* Li2ZnTi3O8 (P213): DFT (r2SCAN) static dielectric constant 29 [experiment: Li2ZnTi3O8 (P4332): static permittivity 26.68 (ceramic, microwave frequency, molten-salt powder, sintered at 975 C)]
* AuSbO2 (R-3m), -2% biaxial strain in the (0001) plane: DFT (PBEsol) energy relative to the unstrained cell 4.364 meV/atom, mean in-plane stress, positive in tension -1.879 GPa
* Cd3LiKO4 (Cm), constrained to the KLiZn3O4 lattice: DFT (r2SCAN) mean electron effective mass 0.31 electron masses
* Pd4Co3Fe8Mn (P4mm): DFT (r2SCAN) net magnetic moment 2.2 μB per atom
* Ga2Pd2U (I4/mmm): DFT (LDA) formation energy -0.3 eV per atom
* Al4Ga2InP7 (Imm2): DFT (PBEsol) mean electron effective mass 0.37 electron masses
* RhOsLa2Si4 (Amm2): OFR2 volume 19 Å³ per atom
* Sc3YSb3Te (Immm), Immm ordering, 50% unlike pairs: DFT (r2SCAN) volume 27 Å³ per atom
* InCuMg5 (P4/mmm): GAM density of states within about 0.2 eV of the Fermi level 0.359 states/eV per atom
* TaRuPt4 (F-43m): DFT (PBEsol) spin polarisation near the Fermi level 4.35 %, shear modulus (Hill average) 119.7 GPa, Young's modulus (Hill average) 313.4 GPa, elastic constant C11 408.9 GPa, elastic constant C12 205.6 GPa, elastic constant C44 133.5 GPa
* WMoO5 (Amm2): DFT (r2SCAN) theoretical band gap 0.0 eV
* Ti4ZrSe10 (P-3m1): r2SCAN+D3(BJ) volume 23 Å³ per atom
* Rb3FeH6 (Fm-3m): MACE-MPA-0 (machine-learned potential) shear modulus (Hill average) 14.62 GPa, Young's modulus (Hill average) 36.82 GPa, elastic constant C11 46.27 GPa, elastic constant C12 15.14 GPa, elastic constant C44 14.01 GPa, Poisson's ratio (Hill average) 0.260
* WLiRbO4 (P6_3): hybrid DFT (HSE06) density 4.305 g/cm³, mean distance to the nearest neighbour 1.959 Å, lattice constant a 5.608 Å, lattice constant c 9.640 Å, mean distance from the W site to its 4 nearest neighbours 1.771 Å
* Zn3Pb2S5 (R3m), at p = 4.5 GPa: hybrid DFT (HSE06) volume 23 Å³ per atom
* Ba2GaSe (Cmcm): mBEEF density of states within about 0.2 eV of the Fermi level 0.591 states/eV per atom